Simulation summary

A surface Ir atom (bonded to 9 Ir, and to Cl of the adsorbate; level with the adsorbate-free surface's top heavy atom; one of 6 alike) beside the adsorbed product of the step TiCl3* → TiCl2* + Cl* (earlier: TiCl4 dissociates at its bond to Cl) on uncovered (111) face of iridium (areal coverage of 0.98 per square nanometer) was studied in RPBE ΔSCF on r²SCAN+rVV10 geometries (remark: its lab check passed, but had no case like this; the product may have lower forms), where its BE(Ir 4f7/2) relative to the Fermi edge with single-line experimental calibration equals 60.47 eV and its binding energy offset of the iridium 4f7/2 photoemission peak from the substrate's own peak equals -0.34 eV.